Calculated properties

Ba3NaN (space group Pm-3m)
functional: r2SCAN
formation energy: -0.25 eV per atom

BaAg4Sb2 (space group Cmmm)
functional: PBEsol
formation energy: -0.32 eV per atom

InZn4Cu3Pd2 (space group P4/mmm)
functional: r2SCAN
crystallographic density D_x: 9.39 g/cm3
energy above the convex hull of competing phases: 37 meV per atom
atomization energy per atom: 3.08 eV per atom
density of states at the Fermi energy: 0.30 per eV per atom

K2GeCl6 (space group P63mc)
functional: HSE06
calculated minimum direct band gap: 3.54 eV